crystal, space group, case, theory, remark, result
LaCdGa2Al4, P4/mmm, -, PBEsol+D3, -, density of states within about 0.2 eV of the Fermi level 0.347 states/eV per atom
cubic Zr3InN, "Pm-3m, no. 221", "under uniaxial strain of -3% in the [001] direction, other dimensions fixed", BEEF-vdW, doubtful, energy relative to the unstrained cell 6.783 meV/atom
monoclinic B2SbAs, "Cm, no. 8", "ε_[100] = +2%, uniaxial", WC, -, mean electron effective mass 0.29 m_e
orthorhombic Au2GeSe3, "Imm2, no. 44", -, HSE06, -, density of states within about 0.2 eV of the Fermi level 0.126 states/eV per atom